Nb$_{4}$CuIn in #97
functional: PBEsol
bulk modulus: 171 GPa

BaAl$_{2}$S$_{4}$ in #66
functional: PET-MAD-S 1.6+D3(BJ) (machine-learned potential)
bulk modulus: 38 GPa

Pd5Sn in R32
functional: PBEsol
bulk modulus: 188 GPa

TiPdB in #164
functional: PBEsol
bulk modulus: 192 GPa

MgHg$_{3}$SeTe$_{2}$S in #6
functional: PBEsol
bulk modulus: 43 GPa

Fe2AlGa3O8 in R-3m
functional: MACE-MPA-0 (machine-learned potential)
remark: not the ground state
bulk modulus: 168 GPa

Sr2IBr3 in P-4m2
functional: PBEsol
bulk modulus: 29 GPa

BaCaCu$_{2}$Si$_{2}$ in #164
functional: PBEsol
bulk modulus: 63 GPa

ScCuOS in #129
functional: PET-OMat-S (machine-learned potential)
bulk modulus: 97 GPa

Ag3NbSe2Te2 in Cmm2
functional: r2SCAN
bulk modulus: 22 GPa

Pb$_{4}$CdSTe$_{4}$ in #166
functional: PET-OMat-S (machine-learned potential)
bulk modulus: 41 GPa

Ba$_{2}$GeI$_{6}$ in #166
functional: rVV10
bulk modulus: 15 GPa

CsMgBiBr$_{6}$ in #149
functional: SevenNet-0 (machine-learned potential)
bulk modulus: 11 GPa

Pt$_{6}$SnPb$_{5}$ in #155
functional: PBEsol
bulk modulus: 118 GPa

Sc$_{8}$Zr$_{2}$ZnIn in #139
functional: MACE-MPA-0 (machine-learned potential)
bulk modulus: 54 GPa

Y$_{2}$RhGe in #38
functional: HSE06
bulk modulus: 89 GPa